compound & theory & remark & result \\
\hline
a single Cu adatom on bare rutile TiO2(110) & r2SCAN+rVV10 & may depend on the cell and k-mesh; depends on the slab's thickness & distance to the nearest O atom (at its lowest site) 1.84 Å; height above the clean surface's outermost atom (at its lowest site) 1.10 Å; Bader charge (at its lowest site) 0.78 e; magnitude of its Hirshfeld spin moment (at its lowest site) 0.00 μB \\
single Ru adatom on bare wurtzite ZnO(10-10) & r2SCAN+rVV10 & functionals disagree on its spin & distance to the nearest O atom (at the easiest hop's saddle) 2.09 Å; height above the clean surface's outermost atom (at the easiest hop's saddle) 1.53 Å; Bader charge (at the easiest hop's saddle) 0.35 e; magnitude of its Hirshfeld spin moment (at the easiest hop's saddle) 3.51 μB \\
adsorbed Cu monomer on clean α-Al₂O₃(0001) & r2SCAN+rVV10 & - & distance to the nearest O atom (at its lowest site) 2.03 Å; height above the clean surface's outermost atom (at its lowest site) 1.52 Å; Bader charge (at its lowest site) 0.06 e; magnitude of its Hirshfeld spin moment (at its lowest site) 0.58 μB \\
a single Cu adatom on Ir(111) with a quarter monolayer of O & r2SCAN+rVV10 & the added element's arrangement is assumed & distance to the nearest O atom (at the easiest hop's saddle) 2.11 Å; height above the clean surface's outermost atom (at the easiest hop's saddle) 0.77 Å; Bader charge (at the easiest hop's saddle) 0.49 e; magnitude of its Hirshfeld spin moment (at the easiest hop's saddle) 0.00 μB \\
a single Cu adatom on bare MgO(100) & r2SCAN+rVV10 & - & distance to the nearest O atom (at the easiest hop's saddle) 2.43 Å; height above the clean surface's outermost atom (at the easiest hop's saddle) 1.98 Å; Bader charge (at the easiest hop's saddle) -0.13 e; magnitude of its Hirshfeld spin moment (at the easiest hop's saddle) 0.71 μB \\
a single Mo adatom on Ru(0001) with a quarter monolayer of O & r2SCAN+rVV10 & the slab's magnetism may be an artefact; the added element's arrangement is assumed & distance to the nearest O atom (at the easiest hop's saddle) 1.83 Å; height above the clean surface's outermost atom (at the easiest hop's saddle) 0.79 Å; Bader charge (at the easiest hop's saddle) 1.44 e; magnitude of its Hirshfeld spin moment (at the easiest hop's saddle) 0.19 μB \\
one Cu ad-atom on Cu(111), θ_O = 1/4 & r2SCAN+rVV10 & the added element's arrangement is assumed & distance to the nearest O atom (at the easiest hop's saddle) 1.95 Å; height above the clean surface's outermost atom (at the easiest hop's saddle) 0.77 Å; Bader charge (at the easiest hop's saddle) 0.46 e; magnitude of its Hirshfeld spin moment (at the easiest hop's saddle) 0.00 μB \\
a single Al adatom on TiN(111), with a full layer of O in the places of the next N & r2SCAN+rVV10 & an idealized termination & distance to the nearest O atom (at its lowest site) 1.86 Å; height above the clean surface's outermost atom (at its lowest site) 1.17 Å; Bader charge (at its lowest site) 1.81 e; magnitude of its Hirshfeld spin moment (at its lowest site) 0.73 μB \\
isolated Cu adatom on the bare RuO₂(110) surface & rev-vdW-DF2 & - & distance to the nearest O atom (at its lowest site) 1.86 Å; height above the clean surface's outermost atom (at its lowest site) 0.99 Å; Bader charge (at its lowest site) 0.49 e; magnitude of its Hirshfeld spin moment (at its lowest site) 0.00 μB \\